Calculated properties

Formula & System & Theory & Hf-N Wiberg bond order (bond to the leaving group) & Intrinsic atomic orbital charge on the central Hf [e] & Intrinsic atomic orbital charge on the leaving N [e] \\
\hline
second transition state in the aqueous cleavage of the Hf-N bond of Hf(NH2)3-NHHf(NH2)3 (a cluster model of a nitrogen-rich nitride of Hf) by HF & 3 further explicit waters, etchant at 1 mol/L, a path on which the metal first binds the new group; at this point: Hf-N breaks & ωB97M-V/SMD//B3LYP-D4 & 0.04 & 1.58 & -0.99 \\